First-principles data

BaLaScZrO6 (space group #11) / DFT-LDA / shear modulus of elasticity 84 GPa / elastic modulus 218 GPa
CuCdMnPtO6 (space group #47) / r2SCAN+rVV10 / shear modulus of elasticity 70 GPa / elastic modulus 189 GPa